## MnFeGa$_4$O$_8$ in F$\bar{4}$3m, #216
GGA-PBEsol results
remark: not the ground state; doubtful
density of states within about 0.4 eV of the Fermi level: 0.208 states/eV per atom
spin polarisation near the Fermi level: -95.45 %